## amorphous-phase InGaZnO4, H on metal at an O vacancy holding one H (charge +1)
HSE06 on r²SCAN geometries results
remark: such values missed their lab check, which had only other elements; a learned potential made the glass; some sites aren't minima in HSE06; some sites include a lasting rearrangement of the glass
mean magnitude of the ²H quadrupolar coupling constant C_Q over 48 sites: 0.058 MHz
min abs(C_Q) for ²H over 48 sites: 0.027 MHz
magnitude of the ²H NQCC C_Q, highest of 48 sites: 0.078 MHz
1σ variation over 48 sites in the unsigned ²H NMR quadrupolar coupling C_Q: 0.014 MHz
size of the quadrupole coupling C_Q of ²H (mean over the 4 sites where it's bonded to 1 Ga): 0.073 MHz
size of the quadrupole coupling C_Q of ²H (mean over the 8 sites where it's bonded to 1 Ga and 1 Zn): 0.064 MHz